First-principles data

* a free-standing (101) film of 6 cation layers cut from anatase (I41/amd) TiO2, 2×1 cell, bare, doped with 1 Be for Ti and 1 O vacancy per 39 Å² cell, dopants in the outermost cation layer: one-shot HSE06 on r2SCAN+rVV10 orbitals and geometries (remark: not checked against measurements) solution energy (taking up wurtzite BeO and giving off rutile TiO2) 1.381 eV per Be
* a free-standing (10-10) film of 6 cation layers cut from wurtzite (P63mc) ZnO, 2×1 cell, bare, doped with 1 Be for Zn per 34 Å² cell, dopants in the middle layers: r2SCAN on r2SCAN+rVV10 geometries (remark: not checked against measurements) solution energy (taking up wurtzite BeO and giving off wurtzite ZnO) 0.473 eV per Be, magnitude of the change on doping in the vacuum-level step 0.08 eV